Calculated properties

PET-OMAD-S (machine-learned potential) gives InAu₂Sb₃ in P3m1 an elastic constant C44 of 2.54 GPa.

PET-OMAD-S (machine-learned potential) predicts that Al2PAs in R3m has an elastic constant C44 of 34.21 GPa, a Poisson's ratio (Hill average) of 0.278, a Vickers hardness (empirical estimate) of 5.916 GPa, a longitudinal speed of sound in a polycrystal of 6.444 km/s, a transverse speed of sound in a polycrystal of 3.574 km/s and an elastic Debye temperature of 425.3 K.

SevenNet-l3i5 (machine-learned potential) predicts that BiRuTi2O6 in R3 has an elastic constant C44 of 43.76 GPa.

DFT-PBEsol predicts that Ni₃SO₆ in R3 (remark: not the ground state) has an elastic constant C44 of 57.31 GPa, a largest spin moment on one atom of 1.562 μB, a Poisson's ratio (Hill average) of 0.311, a longitudinal speed of sound in a polycrystal of 6.925 km/s, a transverse speed of sound in a polycrystal of 3.628 km/s and an elastic Debye temperature of 580.7 K.